DFT results

free-standing (001) slab of polar orthorhombic (Pca21) HfO2 with 6 cation layers, spontaneous polarization along c, positive termination gains 1 F⁻ and negative termination gains 1 H⁺, both per 26 Å² | r2SCAN+rVV10 (remark: not checked against measurements) | mean cation–O bond length for 4-coordinate O on the positively polarized surface 2.18 angstrom | ⟨q_Bader⟩ of O_4c at the positive polar surface -1.34 e
free-standing (0001) film of 8 cation layers cut from layered hexagonal (P63/mmc) ZnO, clean slab, indexed to a 3.4 × 3.4 × 4.4 Å bulk cell | r2SCAN+rVV10 (remark: not checked against measurements) | average metal–oxygen bond distance for surface O bonded to 4 cations 2.04 angstrom | Bader partial charge averaged over surface oxygen atoms bridging 4 cations -1.26 e
a free-standing (100) film of 6 cation layers cut from antipolar orthorhombic (Pbca) ZrO2, indexed on a 10.1 × 5.3 × 5.1 Å cell, with 2 × (O added as a peroxide) on each face per 27 Å² cell | r2SCAN+rVV10 (remark: not checked against measurements) | average metal–oxygen bond distance for surface O bonded to 4 cations 2.19 angstrom | Bader partial charge averaged over surface oxygen atoms bridging 4 cations -1.35 e | mean bond length of peroxide O bound to 1 cation (at the surface) 1.97 Å | mean Bader charge of peroxide O bound to 1 cation (at the surface) -0.59 e | mean bond length of peroxide O bound to 2 cations (at the surface) 2.15 Å | mean Bader charge of peroxide O bound to 2 cations (at the surface) -0.65 e
free-standing (111) slab of polar orthorhombic (Pca21) Hf0.5Zr0.5O2 with 3 cation layers, polarization along c, alternating Hf and Zr planes, 1 F⁻ adsorbed on the positive surface and as many O replaced by F on the negative surface per 45 Å² cell | r2SCAN+rVV10 (remark: not checked against measurements) | mean cation–O bond length for 4-coordinate O on the positively polarized surface 2.19 angstrom | ⟨q_Bader⟩ of O_4c at the positive polar surface -1.35 e